DFT results

Calculations on Zn on Ga's site with added H near the interface of Al2O3 on cation-terminated In0.5Ga0.5As(001) (3.4 Å into the In0.5Ga0.5As from interface 1, its upper cation-terminated (001) face against Al2O3) with HISS (remark: one site in one model; shallow levels aren't counted) yield a charge state stable throughout the band gap of In0.5Ga0.5As of 0.00 e.